Within r²SCAN, ZnCdC₂N₄ (R3̄m, #166) (superlattice with 2/2 periodicity) is found to have an energy at which optical absorption first reaches 10 per micrometre of 4.411 eV, an optical reflectance for 589 nm light of 14.14 %, a n(589 nm) of 2.205, an imaginary refractive index (589 nm) of 0.000, a n(193 nm) of 2.008 and an imaginary refractive index (193 nm) of 1.200.